First-principles data

## HgZnS2 (space group P63mc)
Stillinger-Weber (force field) results
softest optical mode frequency at q = 0 (negative if unstable): 39.07 cm⁻¹

## trigonal TiSc2P3 (space group P-3m1, no. 164)
DFT (PBEsol) results
atomic volume: 16.9 Å^3/atom

## tetragonal ordered MnAl0.5Ga0.5 (space group P4/mmm, no. 123)
HISS results
remark: doubtful
G_VRH: 42.59 GPa
VRH Young's modulus: 106.9 GPa
stiffness matrix element C11: 141.1 GPa
stiffness matrix element C12: 44.36 GPa
stiffness matrix element C13: 39.21 GPa
stiffness matrix element C33: 127.4 GPa

## orthorhombic InBiSb2Te6 (space group Imm2, no. 44)
EV93 results
electronic density of states near the Fermi level (within about 0.2 eV): 0.459 states/eV per atom

## monoclinic Bi5V2O12 (space group C2/m, no. 12), spins ferromagnetic
r2SCAN meta-GGA results
a: 12.59 angstrom
b-axis lattice constant: 5.928 angstrom
c: 7.483 angstrom
calculated density: 8.324 g cm⁻³
⟨dNN⟩: 2.103 angstrom
conventional unit-cell parameter β: 107.0 deg

## W2Fe3As (space group P63/mmc), spins parallel
DFT-LDA results
electronic density of states near the Fermi level (within about 0.4 eV): 1.262 states/eV per atom
spin polarization near the Fermi level: -30.91 %
largest single-site spin moment (m_max): 0.928 μB

## orthorhombic Ga2STe2 (space group Imm2, no. 44), +1.5% biaxial strain in the (100) plane
HSE06 hybrid DFT results
remark: doubtful: two programs disagree under PBEsol
shortest Ga–X distance (X in the first shell): 2.233 angstrom
maximum first-shell bond length around gallium: 2.233 angstrom

## monoclinic InIrSr2O6 (space group C2/m, no. 12)
DFT (PBEsol) results
formation enthalpy: -1.93 eV per atom

## Cs2SnGeI6 (space group R3m), +2% uniaxial strain along [11-20]
DFT (PBEsol) results
atomic volume: 43.2 Å^3/atom

## 2H-VTe2
HSE06 hybrid DFT results
magnetic moment per atom: 0.33 μB per atom

## SnMn2SeS2 (space group C2/m), on the lattice of SnPt2SeS2
r2SCAN meta-GGA results
magnetic moment per atom: 1.49 μB per atom

## tetragonal CoTlAgCl4 (space group I-4, no. 82), spins parallel
HSE06 hybrid DFT results
calculated band-gap energy: 3.77 eV